Simulation summary

At the DD-PBE0 on HSE06 geometries level, the complex formed by a magnesium substitutional on aluminum and a carbon substitutional on aluminum (Mg_Al–C_Al) in alpha-alumina (R-3c, No. 167) (charge -1, spin 1/2, about C1 symmetry, nucleus: C with 3 O at 1.37 to 1.41 Å, part of the defect and with the most spin) shows an isotropic HFCC for ¹³C of 540 MHz, a dipolar part of the ¹³C hyperfine interaction, (A∥ − A_iso)/2 of 83.2 MHz and a spin density integrated over the atom's Voronoi cell of 0.720 electrons.

According to DD-PBE0 on HSE06 geometries, the complex formed by a titanium substitutional on silicon and a silicon-on-carbon antisite defect (Ti_Si–Si_C) in 4H-silicon carbide (4H polytype, charge +3, spin 1/2, on the quasi-cubic site of C and the quasi-cubic site of Si, about Cs symmetry, nucleus: C with 4 Si at 1.88 to 1.91 Å, 3.21 Å from the atom with the most spin, mean of 2 alike) (remark: the ground state is unsure) has an isotropic HFCC for ¹³C of 32.5 MHz, a dipolar part of the ¹³C hyperfine interaction, (A∥ − A_iso)/2 of 5.39 MHz and a spin density integrated over the atom's Voronoi cell of 0.055 electrons.

According to r2SCAN on HSE06 geometries, the complex formed by a substitutional silicon atom and a substitutional magnesium atom (Si_C–Mg_C) in carbon (C) (Fd-3m, No. 227) (charge +1, spin 1/2, about Cs symmetry, nucleus: C with 4 C at 1.52 to 1.55 Å, 2.34 Å from the atom with the most spin, mean of 2 alike) (remark: probably depends on the cell's size; in a test radical the isotropic part was over 25% off the all-electron value) has an isotropic HFCC for ¹³C of 12.3 MHz and a dipolar part of the ¹³C hyperfine interaction, (A∥ − A_iso)/2 of 4.35 MHz.

At the r2SCAN on HSE06 geometries level, the complex formed by a hafnium substitutional on silicon and a carbon substitutional on silicon (Hf_Si–C_Si) in beta-silicon nitride (P63/m, No. 176) (charge -3, spin 1/2, about C1 symmetry, nucleus: C with 2 N at 1.38 to 1.42 Å and 1 Si at 1.93 Å, part of the defect and with the most spin) (remark: in a test radical the isotropic part was over 25% off the all-electron value) shows an isotropic HFCC for ¹³C of 123 MHz and a dipolar part of the ¹³C hyperfine interaction, (A∥ − A_iso)/2 of 58.6 MHz.